Simulation summary

The V_Br[0] defect (site 2 of 2) in Ga2PbBr6 (R3) (cell size N_atoms = 36) was studied in r2SCAN+rVV10, where its total spin moment ms of the cell equals 1 μ_B and its maximum atom-resolved spin moment equals 0.203 μ_B. The B_C defect in monoclinic BaCO3 (P21/m) (1/8 substitution) was studied in WC, where its total spin moment ms of the cell equals 1 μ_B and its maximum atom-resolved spin moment equals 0.429 μ_B. Within rVV10, the V_As[0] defect in AsOF (P21) (cell size N_atoms = 36) is found to have a total spin moment ms of the cell of 1 μ_B and a maximum atom-resolved spin moment of 0.205 μ_B. The Ta_Mo defect in scheelite-type CaMoO4 (1/8 substitution) was studied in r2SCAN+D3(BJ)-ATM, where its total spin moment ms of the cell equals 1 μ_B and its maximum atom-resolved spin moment equals 0.140 μ_B. The Fe_La[0] defect in NaLa2FeO6 (R-3) (cell size N_atoms = 30) was studied in r2SCAN meta-GGA, where its total spin moment ms of the cell equals 14 μ_B and its maximum atom-resolved spin moment equals 3.977 μ_B. Within EV93, Te substituting for Br in Ca4N2BrI (R-3m) (1 in 4) (remark: doubtful: the moment doesn't fit the electron count, so bands are partly filled on this k-mesh) is found to have a total spin moment ms of the cell of 0.738 μ_B and a maximum atom-resolved spin moment of 0.111 μ_B. Within MGGAC, a neutral Ga-on-Ni antisite in AgNi2GaF8 (Cmmm) (24-atom cell) (remark: doubtful: the moment doesn't fit the electron count, so bands are partly filled on this k-mesh) is found to have a total spin moment ms of the cell of 5.343 μ_B and a maximum atom-resolved spin moment of 1.756 μ_B. The Se_Cl defect in Cs2HfF4Cl2 (C2/m) (1/8 substitution) was studied in r2SCAN meta-GGA, where its total spin moment ms of the cell equals 1 μ_B and its maximum atom-resolved spin moment equals 0.671 μ_B. Within GGA-PBEsol, the Sb_S defect (site 1 of 2) in a sheet of ZrS2Br2 (x_Sb = 8.33%) is found to have a total spin moment ms of the cell of 1 μ_B and a maximum atom-resolved spin moment of 0.170 μ_B. The Hf_Pb[0] defect in Tl2PbHfS4 (C2/c) (cell size N_atoms = 32) was studied in r2SCAN+rVV10 (remark: doubtful: the moment doesn't fit the electron count, so bands are partly filled on this k-mesh), where its total spin moment ms of the cell equals 1.333 μ_B and its maximum atom-resolved spin moment equals 0.309 μ_B. The V_Y[0] defect (site 2 of 3) in Y3Sc2InN6 (P4mm) (cell size N_atoms = 48) was studied in r2SCAN+D3(BJ) (remark: doubtful: the moment doesn't fit the electron count, so bands are partly filled on this k-mesh), where its total spin moment ms of the cell equals 2.482 μ_B and its maximum atom-resolved spin moment equals 0.401 μ_B. The In_Mn defect in cubic TlMnCl3 (1/6 substitution) was studied in r2SCAN meta-GGA, where its total spin moment ms of the cell equals 4 μ_B and its maximum atom-resolved spin moment equals 4.487 μ_B. Within DFT-LDA, the Mo_W defect in NbWMn4 (F-43m) (1/4 substitution) (remark: doubtful) is found to have a total spin moment ms of the cell of 0.034 μ_B. The V_Ge[0] defect in SrMoGeO5 (C2/c) (cell size N_atoms = 32) was studied in r2SCAN meta-GGA (remark: doubtful: the moment doesn't fit the electron count, so bands are partly filled on this k-mesh), where its total spin moment ms of the cell equals 1.333 μ_B and its maximum atom-resolved spin moment equals 0.347 μ_B. The Al_Ge defect in TiGeN2O (Cc) (1/6 substitution) was studied in GGA-PBEsol (remark: doubtful: the moment doesn't fit the electron count, so bands are partly filled on this k-mesh), where its total spin moment ms of the cell equals 0.778 μ_B and its maximum atom-resolved spin moment equals 0.097 μ_B. Within LAK, the V_Mg[0] defect (site 1 of 2) in Mg2ZrSnO6 (R3) (cell size N_atoms = 40) is found to have a total spin moment ms of the cell of 2 μ_B and a maximum atom-resolved spin moment of 0.274 μ_B. The Na_La defect (site 1 of 2) in cubic La2O3 (1/16 substitution) was studied in GGA-PBEsol (remark: doubtful), where its total spin moment ms of the cell equals 1.505 μ_B and its maximum atom-resolved spin moment equals 0.113 μ_B. The V_Cu[0] defect in BaYCuNiO5 (P4mm) (cell size N_atoms = 36) was studied in HSE12, where its total spin moment ms of the cell equals 3 μ_B and its maximum atom-resolved spin moment equals 1.483 μ_B. Within r2SCAN meta-GGA, Mg substituting for Si (site 3 of 7) in 21R-SiC (R3m) (3.57% Mg) is found to have a total spin moment ms of the cell of 2 μ_B and a maximum atom-resolved spin moment of 0.352 μ_B. The Ni_Zn defect (site 2 of 2) in ordered Cd0.25Zn0.75O (Pmm2) (1/12 substitution) was studied in HLE17, where its total spin moment ms of the cell equals 1.998 μ_B and its maximum atom-resolved spin moment equals 1.554 μ_B. Within r2SCAN meta-GGA, the Ge_Al defect in TaIrCoAl (R3m) (1/8 substitution) (remark: doubtful) is found to have a total spin moment ms of the cell of 0.035 μ_B and a maximum atom-resolved spin moment of 1.674 μ_B. Within r2SCAN meta-GGA, the P_S defect in Cs2TaSI5 (I4mm) (1/4 substitution) is found to have a total spin moment ms of the cell of 1.001 μ_B and a maximum atom-resolved spin moment of 0.230 μ_B. The Sb_Zn defect in Mg2HgZnS4 (I-42m) (1/5 substitution) was studied in r2SCAN meta-GGA (remark: doubtful: the moment doesn't fit the electron count, so bands are partly filled on this k-mesh), where its total spin moment ms of the cell equals 0.750 μ_B and its maximum atom-resolved spin moment equals 0.166 μ_B. Within GGA-PBEsol, the Sb_Mg defect in beta-NaFeO2-type MgSiN2 (x_Sb = 12.5%) is found to have a total spin moment ms of the cell of 1 μ_B and a maximum atom-resolved spin moment of 0.193 μ_B. Mo substituting for Ta in M-YTaO4 (C2/c) (25% Mo) was studied in LDA+U+SOC, where its total spin moment ms of the cell equals 0.995 μ_B, its maximum atom-resolved spin moment equals 0.829 μ_B and its maximum absolute local orbital moment equals 0.047 μ_B. Within DFT-LDA, the Cs_Ba defect in Ba4O3 (P-43m) (1/16 substitution) (remark: doubtful: the moment doesn't fit the electron count, so bands are partly filled on this k-mesh) is found to have a total spin moment ms of the cell of 0.777 μ_B and a maximum atom-resolved spin moment of 0.103 μ_B. Within DFT-LDA, the C_P defect (site 4 of 5) in In5GaP5As (P3m1) (1/20 substitution) (remark: doubtful) is found to have a total spin moment ms of the cell of 0.484 μ_B and a maximum atom-resolved spin moment of 0.032 μ_B. Within revTPSS, the Ge_O defect in lime (CaO) (x_Ge = 12.5%) is found to have a total spin moment ms of the cell of 2 μ_B and a maximum atom-resolved spin moment of 0.707 μ_B. Se substituting for S (site 2 of 2) in GdPS (Pnma) (1 in 16) was studied in r2SCAN meta-GGA, where its total spin moment ms of the cell equals 112 μ_B and its maximum atom-resolved spin moment equals 7.026 μ_B. Within r2SCAN meta-GGA, the Co_Fe defect in FeSbSe (P21/c) (1/12 substitution) (remark: doubtful) is found to have a total spin moment ms of the cell of 1 μ_B and a maximum atom-resolved spin moment of 1.281 μ_B. The V_As[0] defect (site 1 of 4) in In3PAs2 (P3m1) (cell size N_atoms = 48) was studied in r2SCAN+rVV10 (remark: doubtful: the moment doesn't fit the electron count, so bands are partly filled on this k-mesh), where its total spin moment ms of the cell equals 0.556 μ_B and its maximum atom-resolved spin moment equals 0.039 μ_B. Within rSCAN, a neutral Sc vacancy (site 3 of 4) in Sc5Al3N8 (P4mm) (32-atom cell) (remark: doubtful) is found to have a total spin moment ms of the cell of 0.333 μ_B and a maximum atom-resolved spin moment of 0.360 μ_B.